orthorhombic Ga₃PAsSb [No. 20]
functional: PBEsol
average volume per atom: 23.5 A^3/atom

orthorhombic In₂S₂Te [No. 71]
functional: r2SCAN
theoretical E_gap: 0.00 eV